r2SCAN predicts that a (10-10)-oriented surface of Y₂GaTe (yttrium gallium telluride) in R-3m (slab thickness = 9.3 Å) has an E_vac − EF of 3.19 eV.